crystal; functional; remark; result
amorphous Hf0.78Al0.22OxNy (N/(N+O) = 0.17); r2SCAN; a learned potential made the glass; static relative permittivity ε_r 18.9
amorphous Co18Fe61P14Ta7; r2SCAN; a learned potential made the glass; "mass density ρ_m 8.468 g/cm³; mean coordination number ⟨r⟩ 12.5; bond length averaged over all bonds 2.587 Å; E_form -0.0786 eV atom⁻¹"
amorphous Hf0.54Al0.28Si0.18O1.86; r2SCAN; a learned potential made the glass; static relative permittivity ε_r 11.9
amorphous Hf0.68La0.16Sr0.16O1.76; r2SCAN with HSE06's shift; a learned potential made the glass; "calculated E_Tauc 5.52 eV; refractive index (633 nm) 1.994"
amorphous Ge18Si12Te70; r2SCAN with HSE06's shift; "a learned potential made the glass; this method failed a lab check: Tauc gap, between like materials"; calculated E_Tauc 0.721 eV
amorphous Hf0.55Al0.26Ba0.19OxNy (N/(N+O) = 0.26); r2SCAN with HSE06's shift; a learned potential made the glass; "calculated E_Tauc 3.83 eV; refractive index (633 nm) 2.063"
amorphous Ga6Se77Si17; r2SCAN+D3; a learned potential made the glass; E_form -0.251 eV atom⁻¹
amorphous In69Zr16Ga15 oxide; r2SCAN+rVV10; a learned potential made the glass; "mass density ρ_m 6.433 g/cm³; Young's modulus 111 GPa; average cation CN 5.57; bond length averaged over all bonds 2.123 Å; E_form -2.16 eV atom⁻¹"
amorphous Si0.76C0.24 (2.331 g/cc); r2SCAN+rVV10; a learned potential made the glass; "Young's modulus 138 GPa; bond length averaged over all bonds 2.171 Å; E_form 0.294 eV atom⁻¹; pressure P -5.0 GPa"
amorphous La0.49Si0.23Zr0.16Sc0.12O1.695; r2SCAN; a learned potential made the glass; static relative permittivity ε_r 19.3
amorphous In0.41Sn0.23Zn0.22W0.14O1.715; r2SCAN; a learned potential made the glass; static relative permittivity ε_r 15.9
amorphous Si0.68Y0.32O1.84; r2SCAN+rVV10; a learned potential made the glass; "mass density ρ_m 3.313 g/cm³; Young's modulus 79.9 GPa; average cation CN 4.76; bond length averaged over all bonds 1.919 Å; E_form -3.24 eV atom⁻¹"
amorphous Hf0.47Si0.31Zr0.22OxNy (N/(N+O) = 0.33); r2SCAN with HSE06's shift; a learned potential made the glass; "calculated E_Tauc 3.73 eV; refractive index (633 nm) 2.177"
amorphous In64Zn22Sn14 oxide; r2SCAN+rVV10; a learned potential made the glass; "mass density ρ_m 6.633 g/cm³; Young's modulus 108 GPa; average cation CN 5.37; bond length averaged over all bonds 2.118 Å; E_form -1.74 eV atom⁻¹"
amorphous Zn0.36Ga0.33W0.17In0.14O1.575; r2SCAN+rVV10; a learned potential made the glass; "mass density ρ_m 5.863 g/cm³; Young's modulus 78.0 GPa; average cation CN 4.65; bond length averaged over all bonds 1.950 Å; E_form -1.90 eV atom⁻¹"
amorphous Nb0.9Al0.1O2.4; r2SCAN with HSE06's shift; a learned potential made the glass; calculated E_Tauc 4.17 eV
amorphous Al0.64Zr0.36OxNy (N/(N+O) = 0.46); r2SCAN+rVV10; a learned potential made the glass; "mass density ρ_m 4.137 g/cm³; Young's modulus 167 GPa; average cation CN 4.78; bond length averaged over all bonds 1.978 Å; E_form -2.42 eV atom⁻¹"
amorphous Zn0.5In0.32Ga0.18O1.25; r2SCAN; a learned potential made the glass; static relative permittivity ε_r 13.8
amorphous Si63Al37 oxynitride with 45% N; r2SCAN+rVV10; a learned potential made the glass; "mass density ρ_m 2.846 g/cm³; Young's modulus 149 GPa; average cation CN 4.09; bond length averaged over all bonds 1.751 Å; E_form -2.09 eV atom⁻¹"
amorphous Ta0.7Hf0.17Ti0.13O2.35; r2SCAN with HSE06's shift; a learned potential made the glass; "calculated E_Tauc 4.46 eV; refractive index (633 nm) 2.110"
amorphous Hf0.8Y0.2O1.9; r2SCAN with HSE06's shift; a learned potential made the glass; "calculated E_Tauc 5.52 eV; refractive index (633 nm) 2.067"
amorphous Al41Si30B17Sr12 oxide; r2SCAN; a learned potential made the glass; static relative permittivity ε_r 6.53
amorphous Ge29S64Te7; r2SCAN with HSE06's shift; a learned potential made the glass; refractive index (1550 nm) 2.154
amorphous Zn0.27Nb0.26Ta0.25Zr0.22O1.985; r2SCAN+rVV10; a learned potential made the glass; "mass density ρ_m 5.858 g/cm³; Young's modulus 90.2 GPa; average cation CN 5.48; bond length averaged over all bonds 2.012 Å; E_form -2.85 eV atom⁻¹"